r2SCAN+rVV10 predicts that a 4-atom Ru nanocluster on a single-layer 1T-SnS<sub>2</sub> nanosheet (lowest-energy structure lying parallel to the surface) (remark: the flat form isn't level) has a shortest Ru-Ru distance within the cluster of 2.37 Å, a shortest distance to a surface S atom of 2.28 Å, a net Bader charge on the cluster of 1.12 e, a net Hirshfeld spin moment on the cluster of 3.6 μB and an adhesion energy against the free cluster frozen in this shape (positive if bound) of 12.64 eV.